DFT results

mBEEF run on Nb2W2S7Se (space group P1), neutral Se-on-S antisite (site 5 of 7), 24-atom cell finished: mean density of states in a window of roughly ±0.4 eV centred on E_F = 0.453 states/eV per atom
PBEsol run on tetragonal Bi2SnInNi2 (space group P4_2/mcm) finished: mean density of states in a window of roughly ±0.4 eV centred on E_F = 0.502 states/eV per atom, highest Gamma-point phonon wavenumber of the calculated cell = 155.3 cm^-1, mixing enthalpy with respect to P42/mcm Ni2InSn3 and P42/mcm Ni2InBi3 = 20.20 meV/atom
PBEsol run on orthorhombic CuPb2O2F2 (space group Fmmm) finished: mean density of states in a window of roughly ±0.4 eV centred on E_F = 0.336 states/eV per atom
HSE06+D3(BJ) run on monoclinic TiZrSe4 (space group C2/m), neutral vacancy on the Se sublattice (next to 2 Ti and 1 Zr), cell size N_atoms = 36 finished: mean density of states in a window of roughly ±0.4 eV centred on E_F = 0.281 states/eV per atom
HSE06 run on orthorhombic Ga3Ba2Si (space group Fmmm) finished: mean density of states in a window of roughly ±0.4 eV centred on E_F = 0.346 states/eV per atom
HSE06 run on trigonal Rh5PdMo3Zr9 (space group P-31m), near configuration finished: mean density of states in a window of roughly ±0.4 eV centred on E_F = 0.465 states/eV per atom
LDA run on tetragonal FeHf4Si (space group P4/mcc) finished: mean density of states in a window of roughly ±0.4 eV centred on E_F = 1.029 states/eV per atom
PBEsol run on tetragonal Ru8V (space group I4/mmm) finished: mean density of states in a window of roughly ±0.4 eV centred on E_F = 1.143 states/eV per atom